Calculated properties

Within r²SCAN, MnFeAu4Pd3 in Cm is found to have a density ρ of 14.21 g/cm³, an average nearest-neighbor distance ⟨dNN⟩ of 2.755 angstrom, a length of lattice vector a of 8.993 angstrom, a b of 3.969 angstrom, a c-axis lattice parameter of 8.436 angstrom and a β angle of the conventional unit cell of 109.0 °.
ZrAuCu3Ni in R3m was studied in r²SCAN, where its density ρ equals 10.93 g/cm³, its average nearest-neighbor distance ⟨dNN⟩ equals 2.563 angstrom, its length of lattice vector a equals 4.878 angstrom, its c-axis lattice parameter equals 11.89 angstrom, its mean separation ⟨d⟩ between copper and its 6 closest neighbors equals 2.436 angstrom and its mean separation ⟨d⟩ between nickel and its 6 closest neighbors equals 2.431 angstrom.
Within r²SCAN, Ba4Sb3As in P1 is found to have a density ρ of 5.296 g/cm³, an average nearest-neighbor distance ⟨dNN⟩ of 3.087 angstrom, a length of lattice vector a of 6.655 angstrom, a b of 7.139 angstrom, a c-axis lattice parameter of 7.159 angstrom and an avg. NN distance (Sb) of 2.814 angstrom.
HfZr5Cu10 in I4/mmm was studied in r²SCAN, where its density ρ equals 8.413 g/cm³, its average nearest-neighbor distance ⟨dNN⟩ equals 2.674 angstrom, its length of lattice vector a equals 4.594 angstrom, its c-axis lattice parameter equals 23.76 angstrom, its mean separation ⟨d⟩ between zirconium and its 9 closest neighbors equals 2.793 angstrom and its mean separation ⟨d⟩ between hafnium and its 9 closest neighbors equals 2.749 angstrom.
Within r²SCAN, Cs3TlK4S4 in Pm is found to have a density ρ of 3.604 g/cm³, an average nearest-neighbor distance ⟨dNN⟩ of 3.129 angstrom, a length of lattice vector a of 8.132 angstrom, a b of 5.239 angstrom, a c-axis lattice parameter of 9.616 angstrom and a β angle of the conventional unit cell of 93.09 °.
Ag2CdSiSeTe3 in P1 was studied in HSE06, where its density ρ equals 5.621 g/cm³, its average nearest-neighbor distance ⟨dNN⟩ equals 2.538 angstrom, its length of lattice vector a equals 7.597 angstrom, its b equals 7.606 angstrom, its c-axis lattice parameter equals 8.818 angstrom and its avg. NN distance (Se) equals 2.298 angstrom.
FeCo4Pd3Pt2 in Pmmm was studied in PBEsol, where its density ρ equals 12.91 g/cm³, its average nearest-neighbor distance ⟨dNN⟩ equals 2.614 angstrom, its length of lattice vector a equals 2.644 angstrom, its b equals 3.678 angstrom, its c-axis lattice parameter equals 13.24 angstrom and its mean separation ⟨d⟩ between platinum and its 12 closest neighbors equals 2.624 angstrom.
W2MoSe2S2Te2 in Cm was studied in HSE06+D3, where its density ρ equals 8.296 g/cm³, its average nearest-neighbor distance ⟨dNN⟩ equals 2.485 angstrom, its length of lattice vector a equals 17.12 angstrom, its b equals 3.299 angstrom, its c-axis lattice parameter equals 6.925 angstrom and its β angle of the conventional unit cell equals 105.5 °.